OH⁻-induced splitting of the Si–Si linkage in SiH2(SiH3)-SiH3 (a molecular model of silicon) in water with N(CH3)4⁺ present, 3 additional explicit water molecules, 1 M preassociated etchant, associative pathway by r2SCAN-D4/SMD//B3LYP-D4 (remark: this method missed its lab check) → Gibbs energy barrier at 25 °C (largest rise from the reactants or any minimum reached first) 59.7 kJ/mol, log10 of the Eyring rate per bond in s⁻¹ (25 °C, 1 mol/L of preassociated etchant) 2.3
scission of the Si-N bond of SiF3-NHSi(OH)3 (a Si3N4 model cluster) by HF2⁻ in aqueous solution, 3 extra explicit H2O, [etchant] = 1 M, associative pathway by ωB97M-V/SMD//B3LYP-D4 (remark: this method missed its lab check; ωB97M-V's Si-N barriers are far below those from measured etch rates) → Gibbs energy barrier at 25 °C (largest rise from the reactants or any minimum reached first) 28.9 kJ/mol, log10 of the Eyring rate per bond in s⁻¹ (25 °C, 1 mol/L of etchant) 7.7
aqueous cleavage of the B-N bond of B(NH2)(OH)-NHB(NH2)2 (a cluster model of boron nitride) by acid hydrolysis with H3O⁺, 3 extra explicit H2O, [etchant] = 1 M, associative alternative to the lowest pathway found by ωB97M-V/C-PCM//B3LYP-D4 (remark: this method missed its lab check) → Gibbs energy barrier at 25 °C (largest rise from the reactants or any minimum reached first) 60.7 kJ/mol
the aqueous cleavage of the Ge-Ge bond of Ge(GeH3)F2-GeH3 (a cluster model of germanium) by HF, 3 further explicit waters, etchant at 1 mol/L, direct path with no adduct by LC-ωPBE-D3(BJ)/SMD//B3LYP-D4 (remark: this method missed its lab check; ωB97M-V's barriers for Ge and SiGe are far above those from measured etch rates) → Gibbs energy barrier at 25 °C (largest rise from the reactants or any minimum reached first) 162.7 kJ/mol, log10 of the Eyring rate per bond in s⁻¹ (25 °C, 1 mol/L of etchant) -15.7
aqueous cleavage of the Si-Si bond of SiH2(OH)-SiH2PH2 (a cluster model of phosphorus-doped silicon) by HF2⁻, 3 extra explicit H2O, [etchant] = 1 M, associative alternative to the lowest pathway found by PBE0-D3(BJ)/SMD//B3LYP-D4 (remark: this method missed its lab check) → Gibbs energy barrier at 25 °C (largest rise from the reactants or any minimum reached first) 74.8 kJ/mol
combined attack of HF and H3O⁺ on Si(OH)F2-OH with Si–O bond breaking in aqueous medium, 3 more waters included explicitly, 1 mol dm⁻³ etchant with its components already associated, proceeds associatively, not by the lowest path found by LC-ωPBE-D3(BJ)/SMD//B3LYP-D4 (remark: this method missed its lab check) → Gibbs energy barrier at 25 °C (largest rise from the reactants or any minimum reached first) 52.5 kJ/mol
Si–Br bond-breaking reaction of SiH2(SiH3)–Br, a cluster model for Si following halogen-based etching, with HF2⁻(aq), 3 extra explicit H2O, [etchant] = 1 M, associative pathway by LC-ωPBE-D3(BJ)/SMD//B3LYP-D4 (remark: this method missed its lab check; rough, as its top isn't a saddle) → Gibbs energy barrier at 25 °C (largest rise from the reactants or any minimum reached first) 33.3 kJ/mol, log10 of the Eyring rate per bond in s⁻¹ (25 °C, 1 mol/L of etchant) 7.0
aqueous cleavage of the Si-O bond of Si(CH3)3-OSi(OH)3 (a cluster model of a silylated oxide or low-k film) by water (helped by H3PO4), 3 extra explicit H2O, [etchant] = 1 M, direct route, no adduct by r2SCAN-D4/SMD//B3LYP-D4 (remark: this method missed its lab check) → Gibbs energy barrier at 25 °C (largest rise from the reactants or any minimum reached first) 95.8 kJ/mol, log10 of the Eyring rate per bond in s⁻¹ (25 °C, 1 mol/L of etchant) -4.0
aqueous cleavage of the Si-O bond of Si(OH)2(O⁻)-OSiH3 (a cluster model of SiO2 in an alkali) by HF2⁻, 3 extra explicit H2O, [etchant] = 1 M, associative pathway by LC-ωPBE-D3(BJ)/SMD//B3LYP-D4 (remark: this method missed its lab check; continuum solvation is poor at so high a charge) → Gibbs energy barrier at 25 °C (largest rise from the reactants or any minimum reached first) 64.4 kJ/mol, log10 of the Eyring rate per bond in s⁻¹ (25 °C, 1 mol/L of etchant) 1.5
aqueous cleavage of the Si-Si bond of SiH(OSiH3)(SiH3)-SiH3 (a cluster model of silicon's native oxide) by water, in neat water with 3 additional explicit waters, associative route by DLPNO-CCSD(T)/CBS//B3LYP-D4 plus ωB97M-V/SMD solvation (remark: this method missed its lab check) → Gibbs energy barrier at 25 °C (largest rise from the reactants or any minimum reached first) 122.4 kJ/mol, log10 of the Eyring rate per bond in s⁻¹ (25 °C, in pure water) -8.7
aqueous oxidation of the Si-H bond of Si(SiH3)(PH2)(OH)-H (a cluster model of silicon with phosphorus) by H2O2, alternative path (not the lowest found) via multi-step oxidation, 3 extra explicit waters, 1 M etchant by DLPNO-CCSD(T)/CBS//B3LYP-D4 plus ωB97M-V/SMD solvation (remark: this method missed its lab check) → Gibbs energy barrier at 25 °C (largest rise from the reactants or any minimum reached first) 125.5 kJ/mol
breaking of the Mo-O bond in a cluster model of MoO3, MoO2(OH)-OMoO2OH, on reaction with HF in the aqueous phase, 3 additional explicit water molecules, 1 M etchant, pathway in which the metal first binds the incoming group by ωB97M-V/C-PCM//B3LYP-D4 (remark: this method missed its lab check; the metal has fewer neighbors than in many solids, so may react far more easily than its film; the metal may hold too few waters; ωB97M-V's barriers on metals are below measured ones; forms with a further bridge, which can be much lower, were left out) → Gibbs energy barrier at 25 °C (largest rise from the reactants or any minimum reached first) 81.5 kJ/mol, log10 of the Eyring rate per bond in s⁻¹ (25 °C, 1 mol/L of etchant) -1.5
splitting of the Ge-Ge bond by HF under aqueous conditions in the GeH(GeH3)F-GeH3 cluster representing germanium, 3 extra explicit H2O, [etchant] = 1 M, associative pathway by PBE0-D3(BJ)/SMD//B3LYP-D4 (remark: this method missed its lab check; ωB97M-V's barriers for Ge and SiGe are far above those from measured etch rates) → Gibbs energy barrier at 25 °C (largest rise from the reactants or any minimum reached first) 145.8 kJ/mol, log10 of the Eyring rate per bond in s⁻¹ (25 °C, 1 mol/L of etchant) -12.7
the aqueous cleavage of the Si-Si bond of SiH2(SiH3)-SiH3 (a cluster model of silicon) by OH⁻, 3 further explicit waters, etchant at 1 mol/L, associative path by LC-ωPBE-D3(BJ)/SMD//B3LYP-D4 (remark: this method missed its lab check) → Gibbs energy barrier at 25 °C (largest rise from the reactants or any minimum reached first) 72.1 kJ/mol, log10 of the Eyring rate per bond in s⁻¹ (25 °C, 1 mol/L of etchant) 0.2
aqueous cleavage of the Si-Si bond of SiH3-SiH3 (a cluster model of silicon) by OH⁻ with N(CH3)4⁺, 3 additional explicit water molecules, 1 M preassociated etchant, associative pathway by ωB97M-V/C-PCM//B3LYP-D4 (remark: this method missed its lab check) → Gibbs energy barrier at 25 °C (largest rise from the reactants or any minimum reached first) 36.5 kJ/mol, log10 of the Eyring rate per bond in s⁻¹ (25 °C, 1 mol/L of preassociated etchant) 6.4
the aqueous oxidation of the Ge-Si bond of Ge(OH)2F-SiH3 (a cluster model of SiGe) by HO2⁻, 3 further explicit waters, etchant at 1 mol/L, multistep oxidation by r2SCAN-D4/SMD//B3LYP-D4 (remark: this method missed its lab check; ωB97M-V's barriers for Ge and SiGe are far above those from measured etch rates) → Gibbs energy barrier at 25 °C (largest rise from the reactants or any minimum reached first) 42.3 kJ/mol, log10 of the Eyring rate per bond in s⁻¹ (25 °C, 1 mol/L of etchant) 5.4